{"compound": "a-S58As42", "method": "r²SCAN+rVV10", "remark": "a learned potential made the glass; this method failed its lab check; its conductivities tend to be low", "Allen-Feldman thermal conductivity (100 K) [W/(m K)]": 0.146, "Allen-Feldman thermal conductivity (150 K) [W/(m K)]": 0.164, "Allen-Feldman thermal conductivity (200 K) [W/(m K)]": 0.173, "Allen-Feldman thermal conductivity (250 K) [W/(m K)]": 0.178, "Allen-Feldman thermal conductivity (400 K) [W/(m K)]": 0.185, "Allen-Feldman thermal conductivity (500 K) [W/(m K)]": 0.187}
{"compound": "amorphous PbO-doped Ta2O5 (18.2 mol% PbO)", "method": "r²SCAN+rVV10", "remark": "a learned potential made the glass; this method failed its lab check; its conductivities tend to be low", "Allen-Feldman thermal conductivity (600 K) [W/(m K)]": 0.727}